Calculated properties

At the rev-vdW-DF2 level, Mg2SeBr2 (P-3m1) shows a harmonic average of the effective mass of holes over crystal directions of 0.526 m_0, a Hill-averaged shear modulus G_H of 16.34 GPa, a Young's modulus (Voigt–Reuss–Hill average) of 41.11 GPa, a single-crystal elastic constant C11 of 79.52 GPa and a single-crystal elastic constant C12 of 20.66 GPa.

According to r2SCAN+SOC, SrYAgSe3 (Cmcm) has a harmonic average of the effective mass of holes over crystal directions of 0.451 m_0.